Computed values

[rev-vdW-DF2] Ta(NMe2)5 adsorbed on bare Ta(110), molecular adsorption, coverage 0.81 nm⁻² (remark: the same calculation in r2SCAN+rVV10 missed its lab check; partly dissociated, with a bond stretched by over 18%; at best metastable, as a reacted form is lower in r2SCAN+rVV10): adsorption energy (negative if bound) = -1.55 eV
[RPBE-D3//r2SCAN+rVV10] SiMe4 adsorbed on GaN(0001), with OH on three in four of the top Ga atoms and H2O on the rest, coverage 0.95 per nm², intact (remark: not checked against measurements; the slab has an unscreened polarization field; the surface is metastable, as it has a lower form): adsorption energy (negative if bound) = -0.36 eV
[r2SCAN+rVV10] SiH2I2 adsorbed on Si(111), with one Cl on each top Si atom, coverage 0.87 per nm², intact (remark: not checked against measurements): adsorption energy (negative if bound) = -0.32 eV
[r2SCAN+rVV10] nitrogen atom adsorbed on the clean (100) facet of NiO, coverage of 0.73 × 10¹⁴ cm⁻² (remark: not checked against measurements; no Hubbard U; a bond of the surface opens): adsorption energy (negative if bound) = -2.48 eV, adsorption energy (against half a free N2 molecule) = 2.31 eV
[RPBE//rev-vdW-DF2] ScI₃ on the Al/Sc-terminated Al₃Sc(111) surface at an initial Sc adatom coverage of 10.3 nm⁻², slab cell with a surface area of 1.16 nm² (remark: the same calculation in rev-vdW-DF2 missed its lab check on clean surfaces; an adsorbed state may be short-lived; it may split as it lands): adsorption energy (negative if bound) = -3.40 eV, change in adsorption energy from the clean surface (positive if weaker) = -1.19 eV
[RPBE-D3//r2SCAN+rVV10] Ta(NtBu)(NEt2)3 adsorbed on bare hexagonal La2O3(0001), molecular adsorption, coverage 0.62 nm⁻² (remark: not checked against measurements): adsorption energy (negative if bound) = -1.12 eV
[optB88-vdW//rev-vdW-DF2] atom of fluorine bound to the Si-terminated (112) face of tetragonal WSi₂ already covered with 16.9 extra silicon atoms per square nanometer, slab cell with a surface area of 1.24 nm² (remark: the same calculation in rev-vdW-DF2 missed its lab check on clean surfaces; the surface itself rearranges; the layer rearranges into a lower form than its reference; the layer has a lower arrangement that the search missed): adsorption energy (negative if bound) = -5.67 eV
[RPBE//rev-vdW-DF2] CoCp(CO)2 adsorbed on Si-terminated CoSi2(111) precovered with 6.1 I per nm², 1.49 nm² cell (remark: the same calculation in rev-vdW-DF2 missed its lab check on clean surfaces; the search may have missed a lower arrangement of the layer): adsorption energy (negative if bound) = 0.17 eV